{"formula": "ZB InP", "case": "N in an interstitial position, charge state q = 0, spin S = 1/2", "xc": "r2SCAN", "remark": "rough, as an atom is too loosely held to be harmonic", "k_stretch(N–P) for the nearest P [eV/Å²]": 30.2, "spring constant along the N–In axis for each of the 2 nearest In atoms [eV/Å²]": 7.5}
{"formula": "near-interfacial O vacancy in the am-Al2O3/SnO(001) heterostructure", "case": "7.6 Å into the SnO from interface 1, total charge 0, reaction: the O vacancy + H2 → 2 H on its cations", "xc": "HISS + transition-state theory with a kT/h prefactor", "remark": "one path at one site in one model; not checked against measurements", "log10 kf (kf in s⁻¹, ZPE-corrected) at 125 °C": 8.0, "log10 kf (kf in s⁻¹, ZPE-corrected) at 400 °C": 10.2, "log10 k_−1 (k_−1 in s⁻¹, reverse step, ZPE-corrected) at 125 °C": -2.1, "log10 k_−1 (k_−1 in s⁻¹, reverse step, ZPE-corrected) at 400 °C": 4.2}
{"formula": "vacuum-separated Hf0.5Zr0.5O2 (001) slab containing 6 cation layers and constructed from the monoclinic structure (space group P21/c)", "case": "Hf and Zr in alternate planes, 2×1 cell, bare, doped with 1 Ti for Hf per 53 Å² cell, dopants in the middle layers", "xc": "r2SCAN on r2SCAN+rVV10 geometries", "remark": "not checked against measurements", "dissolution energy of rutile TiO2 with displaced host cations forming monoclinic HfO2 [eV per Ti]": 0.233}
{"formula": "a-Ga-Zn-O (cation ratio Ga:Zn = 5:1)", "case": "Zn atom (bonded to 5 O at 1.95 to 2.33 Å), defect-free, melt-quenched sample 4", "xc": "HSE06 on r2SCAN geometries", "remark": "such values missed their lab check; a learned potential made the glass; the sign means little, as η is near 1", "zinc-67 quadrupolar coupling C_Q [MHz]": -13.2}
{"formula": "MgZn7Se8", "sg": "F-43m", "case": "Y on Mg's site, an ordered alloy", "xc": "r2SCAN with HSE06 band edges", "remark": "this method missed its lab check", "most positive stable charge [e]": 1, "lowest stable net charge [e]": 0.00}
{"formula": "Ti", "sg": "P63/mmc", "case": "Cl migration by the interstitial mechanism", "xc": "r2SCAN+rVV10 on rescaled r2SCAN geometries", "remark": "not checked against measurements", "migration energy for three-dimensional diffusion excluding zero-point energy [eV]": 1.59, "3D diffusion barrier with r2SCAN zero-point correction [eV]": 1.56}
{"formula": "a-In-Zn-O (cation ratio In:Zn = 1:3)", "case": "O atom (bonded to 4 Zn; 2.82 Å from the defect) at an O vacancy holding one H (charge -1; as H on metal; the missing O was bonded to 1 In and 3 Zn; nearest metals Zn at 1.9 Å, Zn at 2.0 Å, Zn at 2.1 Å, In at 2.2 Å and Zn at 3.1 Å)", "xc": "LAK on r2SCAN geometries", "remark": "such values missed their lab check; a learned potential made the glass; it may ionize in a larger cell; metals trap two of the electrons, and in HSE06 such forms are almost never as stable as charge +1", "C_Q (e²qQ/h) of ¹⁷O [MHz]": 2.12}
{"formula": "In adatom on bare MgO(100)", "xc": "rev-vdW-DF2", "remark": "the same calculation in r2SCAN+rVV10 missed its lab check on metal adatoms", "adsorption energy relative to the free atom (negative = bound) [eV]": -0.710}
{"formula": "the aqueous cleavage of the Si-N bond of Si(NH2)3-N(SiH3)2 (a cluster model of silicon nitride) by water (helped by H3PO4)", "case": "3 further explicit waters, etchant at 1 mol/L, associative path", "xc": "r2SCAN-D4/SMD//B3LYP-D4", "remark": "this method missed its lab check; probably overstates the barrier, as another protonated group would leave first; another of the molecules may react from a side branch more easily; ωB97M-V's Si-N barriers are far below those from measured etch rates", "largest free energy barrier at 25 °C measured from the reactants or any preceding minimum [kJ/mol]": 60.4, "lg(k/s⁻¹) per bond from Eyring theory at 25 °C and c(etchant) = 1 mol/L": 2.2}
{"formula": "LiF(100)", "case": "ligand transfer F* + Al(NMe2)3 → NMe2* + AlF(NMe2)2, which hands NMe2 to a top Li atom (originally bonded to 5 F), 1.18 nm² cell", "xc": "r2SCAN+rVV10", "remark": "a surface atom is also pulled from its site; the product has a lower form", "new N–Li bond length in the product [angstrom]": 1.90}
{"formula": "Be-doped GaAlAs2 (P-4m2, 6.25% of Al sites substituted, 6.8×10²⁰ cm⁻³)", "case": "ordered alloy, periodically repeated neutral dopants, lattice constants fixed at the undoped r2SCAN values, no SOC", "xc": "TASK on r2SCAN geometries", "remark": "not checked against measurements", "Ec(Γ) − E_CBM in the undoped host [eV]": 0.160, "doping-induced change in the conduction valley offset EΓ − Ec [eV]": 0.007, "EC at 0.94 of ΓM minus E_CBM (undoped host) [eV]": 0.352, "change on doping in the energy of the conduction valley at 0.94 of the way from Γ to M relative to the band edge [eV]": 0.014}
{"formula": "a-In-Ga-O (cation ratio In:Ga = 1:2)", "case": "In atom (bonded to 5 O and 1 H; to 5 O without the defect; 1.96 Å from the defect) at interstitial H (charge -1; as H on metal; nearest metals Ga at 1.8 Å, In at 2.0 Å, In at 2.1 Å, Ga at 3.0 Å and Ga at 3.6 Å)", "xc": "HSE06 on r2SCAN geometries", "remark": "such values missed their lab check, which had only other elements; a learned potential made the glass; usually not the lowest form at this charge; the sign means little, as η is near 1", "indium-115 quadrupolar coupling C_Q [MHz]": 227}
{"formula": "reaction Ni(CH2CHCH2)(Cp)* → Ni(cyclo[CCHCHCHCH])(CH2CHCH2)* + H* on Al/Ni-terminated NiAl(110) precovered with 4.3 C2H5 per nm²", "case": "surface cell area 0.94 nm²", "xc": "harmonic transition-state theory on r2SCAN+rVV10//rev-vdW-DF2", "remark": "the same calculation in rev-vdW-DF2 missed its lab check on clean surfaces' barriers; the layer rearranges into a higher form than its reference, and a lower one may exist; may be too fast, as any rise to the separated fragments isn't counted", "log10(k1/s⁻¹), forward step, T = 200 °C": 3.8, "log10(k1/s⁻¹), forward step, T = 300 °C": 5.2, "log10(k1/s⁻¹), forward step, T = 400 °C": 6.2, "log10 of the probability of reaction per impinging gas molecule at 300 °C, provided the layer does not block it": -6.2}
{"formula": "acidic hydrolysis of Ge(OH)3-OSiH3 (model cluster for the oxide of SiGe) at its Ge–O bond using H3O⁺ in aqueous medium", "case": "+1 explicit H2O, [etchant] = 1 M, associative route", "xc": "r2SCAN-D4/SMD//B3LYP-D4", "remark": "this method missed its lab check; in ωB97M-V/SMD it lies below a neighboring minimum, so is no barrier from that side; with so few waters the separated reactants lie too high, so the etchant seems too reactive", "ΔG at 25 °C from the separated reactants to the first transition state (Ge–O bond formation with hydrogen transfer) [kJ/mol]": 49.6, "Gibbs free energy of the second transition state (H transfer) relative to the separated reactants at 25 °C [kJ/mol]": 44.8}
{"formula": "a-Ga-Zn-O (cation ratio Ga:Zn = 1:1)", "case": "O atom (bonded to 2 Ga and 1 Zn at 1.81 to 1.89 Å), defect-free, melt-quenched sample 8", "xc": "r2SCAN", "remark": "such values missed their lab check; a learned potential made the glass", "C_Q (e²qQ/h) of ¹⁷O [MHz]": 5.44, "quadrupolar asymmetry parameter ηQ": 0.36}
{"formula": "elementary step CH3C(CH)O* + * → CH3CCH* + O* on Ir(100)", "xc": "optB88-vdW//rev-vdW-DF2", "remark": "the same calculation in rev-vdW-DF2 missed its lab check", "activation barrier relative to the adsorbed reactant [eV]": 0.95}
{"formula": "complex of one oxygen vacancy and 2 hydrogen atoms near the interface of HfO2 on Ge(001)", "case": "d = 0.4 Å from interface 1 (upper Ge(001)/a-HfO2 interface) into amorphous HfO2", "xc": "HSE06", "remark": "one site in one model; the passivant doesn't stay bonded at the defect", "integrated spin density in charge state +3 [Bohr magnetons]": 1, "Hirshfeld spin moment of the Ge atom carrying the most spin, charge state +3 [Bohr magnetons]": 0.42}
{"formula": "an O vacancy with added NH near the interface of SiO2 on Si0.75Ge0.25(001) strained to Si", "case": "0.3 Å into the Si0.75Ge0.25 from interface 1", "xc": "HSE06", "remark": "one site in one model; not checked against measurements", "Eb (positive if bound) relative to an isolated NH radical at fixed charge 0 [eV]": 6.05, "Eb (positive = bound) vs. free NH radical, EF = E_VBM of Si0.75Ge0.25 [eV]": 6.05, "NH-radical binding energy, positive if bound, Fermi level at the gap center of Si0.75Ge0.25 [eV]": 6.05, "E_bind (> 0 for bound) with respect to free NH•, EF at CBM(Si0.75Ge0.25) [eV]": 6.05}
{"formula": "V_In defect in the interface region of Al2O3 on In0.5Ga0.5As(110)", "case": "7.0 Å from interface 2 on the In0.5Ga0.5As side, lower In0.5Ga0.5As (110) abutting Al2O3, 4×As coordination", "xc": "HISS", "remark": "one site in one model; the defect moves or rebonds away from this site; the same calculation in HSE06 missed its lab check", "effective electron correlation energy, U_eff, of the defect in charge state +2 [eV]": -0.47, "effective electron correlation energy, U_eff, of the defect in charge state +1 [eV]": 0.65, "effective electron correlation energy, U_eff, of the defect in charge state 0 [eV]": -0.20}
{"formula": "an extra Co atom in organosilicate glass (SiCOH) with one methyl group to three Si", "case": "charge -1, mean over cells' lowest sites", "xc": "r2SCAN", "remark": "this method missed its lab check; the glass is a bond-switching model", "distance from Co to its nearest neighbor [angstrom]": 1.85}
{"formula": "N on O's site with added F near the interface of amorphous SiO2 on amorphous InGaZnO4", "case": "6.5 Å into the amorphous InGaZnO4 from interface 1", "xc": "r2SCAN", "remark": "one site in one model; a metastable level in HSE06; the glass itself may hold the carrier; includes a wider rearrangement of the stack; an unsure charge correction; its depth differs with its charge; the same calculation in HSE06 missed its lab check", "ε(+2/+1) − E_VBM, a-InGaZnO4 [eV]": 0.88}
{"formula": "hafnium substituting for aluminum near the interface of amorphous HfO2 on amorphous Al2O3", "case": "a-Al2O3 side, 1.1 Å from interface 1, site with 5 O nearest neighbors", "xc": "r2SCAN", "remark": "one site in one model; not converged with the cell's size; the same calculation in HSE06 missed its lab check", "effective electron correlation energy, U_eff, of the defect in charge state 0 [eV]": -0.59}
{"formula": "Sb2Te3", "case": "primary knock-on tellurium atom, tetradymite structure, recoil atom with 6 Sb bonds, 140-atom supercell at 0 K, r2SCAN+rVV10 equilibrium lattice, kicked along [0.66 -1 0.34 -0.02], 48° off the nearest bond, line of flight 0.9 Å from the Te atom 4.2 Å ahead, one trajectory, recoil energy 15.7 eV", "xc": "r2SCAN molecular dynamics", "PKA displacement at t = 7.51 fs [angstrom]": 0.36, "PKA displacement at t = 12.18 fs [angstrom]": 0.59, "PKA displacement at t = 16.94 fs [angstrom]": 0.81, "PKA displacement at t = 24.33 fs [angstrom]": 1.15, "PKA displacement at t = 35.02 fs [angstrom]": 1.59, "PKA displacement at t = 54.33 fs [angstrom]": 2.25}
{"formula": "[Mn(C2H3O2)(H2O)5]²⁺(aq)", "case": "octahedral, quintet, ligand bound by 1 carboxyl O; ligand, in any protonation state: acetate", "xc": "B3LYP-D4/C-PCM with no outer waters", "Mn–O(carboxyl) bond length [angstrom]": 1.858, "length of the shortest Mn–OH₂ bond [angstrom]": 1.970, "maximum Mn–O distance to coordinated water [angstrom]": 2.202}